First-principles data

| crystal | space group | system | functional | remark | result |
|---|---|---|---|---|---|
| Sc2NbWC3H | R-3m, No. 166 | - | DFT (r2SCAN) | - | modulus of rigidity (G) 156 GPa; elastic modulus (E) 374 GPa |
| P41212 SiO2(100) covered by Fm-3m Co2FeAl(110) | - | - | r2SCAN+rVV10 | - | shortest distance across the interface 1.85 Å |
| P63/mmc PtSn(10-11) on P42/mnm TiO2(100) | - | - | r2SCAN+rVV10 with HSE06 band edges | this method failed a lab check: a barrier's change between two metals on one substrate | electron injection barrier 0.466 eV; hole injection barrier 2.91 eV |
| P4/nmm LaOBr(001) on Pn-3m Cu2O(110) | - | - | r2SCAN+rVV10 | - | shortest distance across the interface 2.37 Å; interfacial dipole shift -1.04 eV |
| BiGaGe7O18 | P42nm, No. 102 | carriers: electrons | hybrid DFT (HSE06) | - | smallest principal electron effective mass (HSE06) 0.35 m0; me* (HSE06, heaviest direction) 0.41 m0; electron density-of-states effective mass (HSE06) 0.35 m0; assured DOS mass md* for electrons from HSE06 0.35 m0; n-type Fermi surface complexity factor Nv*K* from HSE06 0.9; assured n-type complexity factor calculated with the HSE06 hybrid functional 0.9 |
| P42/n Zr3Ge(110) covered by P42/mnm RuO2(100) | - | - | r2SCAN+rVV10 | - | work of separation W_sep 8.78 J/m2; shortest distance across the interface 2.00 Å; contact potential difference Φ(RuO2) − Φ(Zr3Ge) 2.02 eV |
| GeIn2MgN4 | I-42m, No. 121 | - | hybrid DFT (HSE06) | - | HSE06 minimum same-k energy spacing from the lowest conduction band to the next near the conduction band minimum (up to 5 eV) 2.60 eV |
| Fm-3m Na2S(111) on Fm-3m Na2Se(111) | - | - | r2SCAN+rVV10 | - | work of separation W_sep 0.693 J/m2; shortest distance across the interface 2.78 Å; interfacial dipole shift -0.0707 eV |
| film of Fm-3m NaF(100) on Pm-3m PbTiO3(100) | - | - | r2SCAN+rVV10 with HSE06 band edges | - | VBO (NaF − PbTiO3) -3.02 eV; CBO (NaF − PbTiO3) 3.11 eV |
| P-3m1 CaMg2Sb2(10-11) covered by I4/mmm Sr4P2O(101) | - | - | r2SCAN+rVV10 | - | work of separation W_sep 1.28 J/m2; shortest distance across the interface 2.30 Å; interfacial dipole shift -2.43 eV |
| Hf3P | Cmcm | (041) surface | DFT (r2SCAN) | - | electron work function 3.86 eV |
| Cmcm TiSi2(010) deposited on F-43m BAs(110) | - | - | r2SCAN+rVV10 with HSE06 band edges | this method failed a lab check: a barrier's change between two metals on one substrate | electron injection barrier 1.52 eV; hole injection barrier 0.232 eV |